With PBE, we obtain for antifluorite lithium sulphide in Fm-3m, no. 225 a softest optical mode frequency at q = 0 (negative if unstable) of 321.1 cm⁻¹ and an average electronic part of the relative permittivity of 3.887.
Calculations on LaC6 in P63/mmc, no. 194 with PBEsol yield a softest optical mode frequency at q = 0 (negative if unstable) of 72.17 cm⁻¹.